With PBEsol, we obtain for CoPt2NiSi2 in R3m (+0.75% (0001) biaxial strain) a frequency of the lowest Γ-point optical mode (negative values denote imaginary frequencies) of 106.6 cm⁻¹.